crystal  symmetry  method  heat of formation [eV atom⁻¹]
NiGdAs  F-43m  DFT (r2SCAN)  -0.99